Simulation summary

Vacancy-assisted diffusion of substitutional In on N sites in Al1 N2 Ti1 [I41/amd, tetragonal] (an ordered alloy) was studied in RPBE on r2SCAN geometries (remark: the same calculation in r2SCAN missed its lab check; an upper bound), where its activation energy of diffusion at a fixed vacancy concentration equals 1.62 eV.

Within RPBE on r2SCAN geometries, vacancy-mediated Fe diffusion in C1 Zr1 [Fm-3m, cubic] (on Zr's site, paired with a vacancy of Zr) (remark: the same calculation in r2SCAN missed its lab check; a lower path may be missing) is found to have an activation energy of diffusion at a fixed vacancy concentration of 2.05 eV.

Vacancy-mediated Rh diffusion in Al3 Ru2 [I4/mmm, tetragonal] (starting from Rh on Al's site and a vacancy of Al, whose lowest pair has Rh moved to Ru's site) was studied in PBEsol on r2SCAN geometries (remark: the same calculation in r2SCAN missed its lab check; an upper bound), where its activation energy of diffusion at a fixed vacancy concentration equals 0.68 eV.

Vacancy-mediated Zn diffusion in C1 Mo1 [P-6m2, hexagonal] (on Mo's site, paired with a vacancy of Mo) was studied in PBEsol on r2SCAN geometries (remark: the same calculation in r2SCAN missed its lab check), where its activation energy of diffusion at a fixed vacancy concentration equals 2.42 eV.

Re migration by the vacancy mechanism in Ta2AlC [P63/mmc] (on Al's site, paired with a vacancy of Al) was studied in optB86b-vdW on r2SCAN geometries (remark: the same calculation in r2SCAN missed its lab check), where its activation energy of diffusion at a fixed vacancy concentration equals 1.28 eV.

Within DFT-r2SCAN, vacancy-mediated Ir diffusion in C1 W1 [P-6m2, hexagonal] (on C's site, paired with a vacancy of C) (remark: this method missed its lab check) is found to have an activation energy of diffusion at a fixed vacancy concentration of 2.79 eV.

Within DFT-r2SCAN, vacancy-mediated Ge diffusion in Ru1 Si1 [Pm-3m, cubic] (on Si's site, paired with a vacancy of Si) (remark: this method missed its lab check) is found to have an activation energy of diffusion at a fixed vacancy concentration of 1.83 eV.

Ga migration by the vacancy mechanism in ZrSi2 [Cmcm] (on Si's site, paired with a vacancy of Si, axes c < a < b) was studied in PBEsol on r2SCAN geometries (remark: the same calculation in r2SCAN missed its lab check), where its activation energy of diffusion at a fixed vacancy concentration equals 1.25 eV.

Vacancy-mediated Y diffusion in Al1 Rh1 [Pm-3m, cubic] (on Rh's site, paired with a vacancy of Rh) was studied in optB86b-vdW on r2SCAN geometries (remark: the same calculation in r2SCAN missed its lab check; may not be converged with the cell's size; an upper bound), where its activation energy of diffusion at a fixed vacancy concentration equals 3.16 eV.

Within DFT-r2SCAN, vacancy-mediated La diffusion in Ni1 Si2 [Fm-3m, cubic] (on Si's site, paired with a vacancy of Si) (remark: this method missed its lab check; an upper bound) is found to have an activation energy of diffusion at a fixed vacancy concentration of -1.01 eV.

Within PBEsol on r2SCAN geometries, vacancy-mediated Zn diffusion in Mo1 N1 [Pnma, orthorhombic] (on Mo's site, paired with a vacancy of Mo, axes b < c < a) (remark: the same calculation in r2SCAN missed its lab check; the perfect host can distort, which makes this less sure; a structure wasn't relaxed in its final electronic state) is found to have an activation energy of diffusion at a fixed vacancy concentration of 3.09 eV.

Within RPBE on r2SCAN geometries, vacancy-mediated Sn diffusion in Ru1 Ti1 [Pm-3m, cubic] (on Ru's site, paired with a vacancy of Ru) (remark: the same calculation in r2SCAN missed its lab check; a structure wasn't relaxed in its final electronic state; an upper bound) is found to have an activation energy of diffusion at a fixed vacancy concentration of 3.77 eV.